According to sX-LDA, VClBr3 [Pmn21] (at 4 GPa) has a largest spin moment on one atom of 1.369 μB.

At the GGA-PBEsol level, cubic MnZrF6 (-1% (001) biaxial strain) shows a largest spin moment on one atom of 4.329 μB, an energy relative to the unstrained cell of 2.114 meV/atom and a mean in-plane stress, positive in tension of -2.022 GPa.

According to GGA-PBEsol, NaCrTiS4 [Cm] (pressurized to 2.5 GPa) has a largest spin moment on one atom of 2.515 μB.

According to r²SCAN, KVCl3 [P63/mmc] (remark: not the ground state) has a largest spin moment on one atom of 2.607 μB.

At the GGA-PBEsol level, Gd2Si2O7 [C2/m] (pressurized to 10 GPa) shows a largest spin moment on one atom of 6.841 μB.

According to PBEsol+SOC, TlFeB2O6 [R-3] (remark: not the ground state) has a largest spin moment on one atom of 4.022 μB and a largest orbital moment on one atom, in size of 0.019 μB.

According to HSE, NaMoTl2F6 [Fm-3m] has a largest spin moment on one atom of 1.988 μB.

At the r²SCAN+rVV10 level, FeInF6 [R-3] (remark: not the ground state) shows a largest spin moment on one atom of 4.189 μB.

At the r²SCAN level, K2V2Br5Cl [Amm2] (remark: not the ground state) shows a largest spin moment on one atom of 2.614 μB.

According to HSE, Rb4IrO4 [C2/m] (fixed Cs4IrO4 cell) has a largest spin moment on one atom of 1.458 μB.

According to optB86b-vdW, MoVTe4 [P-6m2] has a largest spin moment on one atom of 0.867 μB.

At the HISS level, SrIrF6 [R-3] shows a largest spin moment on one atom of 0.656 μB.